Computed values

At the r²SCAN molecular dynamics level, one impact of a neutral 25 eV Xe atom on silicon (100) (clean p(2×2) buckled-dimer starting surface, added fluorine coverage 13.5 nm⁻²) (along the surface normal, aiming point 0.1 Å from the uppermost Si atom, trajectory missing F 0.8 Å above the top by 1.30 Å and F 0.6 Å above the top by 1.50 Å, 0 K slab, depth d > 0 below the host's highest atom, d < 0 above it) (remark: the slab is thin for this impact; one trajectory, not a mean) shows a depth of the projectile (at 88.8 fs) of -0.93 Å, a depth of the projectile (at 130.3 fs) of -0.71 Å, a depth of the projectile (at 213.8 fs) of -0.63 Å, a depth of the projectile (at 340.7 fs) of -1.44 Å, a depth of the projectile (at 466.7 fs) of -3.04 Å and a depth of the projectile (at 550.7 fs) of -4.13 Å.